First-principles data

Within r²SCANh, antifluorite rubidium sulfide (Fm-3m) is found to have a computed Eg^dir of 3.30 eV.

Within r²SCAN-L, β-ruthenium tetraphosphide (P-1) is found to have a computed Eg^dir of 1.36 eV. As measured, it has a band gap of 0.64 eV (h, triclinic, powder, 400 to 550 K, thermal gap, twice the resistivity activation energy, resistivity vs temperature).